{"formula": "Fe₄Rh₂Pd₃", "sg": "P3̄m1, trigonal", "xc": "r2SCAN", "real permittivity ε′ at 633 nm": -1.5, "imaginary part of the dielectric function at 633 nm": 27}
{"formula": "Mg₃Ni₂PdIn₃", "sg": "P6̄2m, hexagonal", "xc": "r2SCAN", "real permittivity ε′ at 633 nm": -2.7, "imaginary part of the dielectric function at 633 nm": 17}
{"formula": "Sr₂Ni₂In", "sg": "C2/c, monoclinic", "xc": "r2SCAN", "real permittivity ε′ at 633 nm": -6.0, "imaginary part of the dielectric function at 633 nm": 15}
{"formula": "Li₂PdGa", "sg": "F4̄3m, cubic", "xc": "r2SCAN", "real permittivity ε′ at 633 nm": -15, "imaginary part of the dielectric function at 633 nm": 3.7}
{"formula": "TiNbGe₂Sb₂", "sg": "P4mm, tetragonal", "xc": "r2SCAN", "real permittivity ε′ at 633 nm": 23, "imaginary part of the dielectric function at 633 nm": 21}
{"formula": "Pd₄Cu₂Zn₃", "sg": "P3̄m1, trigonal", "xc": "r2SCAN", "real permittivity ε′ at 633 nm": -12, "imaginary part of the dielectric function at 633 nm": 15}
{"formula": "La₃Au₄In₂", "sg": "C2/m, monoclinic", "xc": "r2SCAN", "real permittivity ε′ at 633 nm": -5.6, "imaginary part of the dielectric function at 633 nm": 15}
{"formula": "Ca₂Ag₄Zn₃Ga", "sg": "P4̄m2, tetragonal", "xc": "r2SCAN", "real permittivity ε′ at 633 nm": -19, "imaginary part of the dielectric function at 633 nm": 8.9}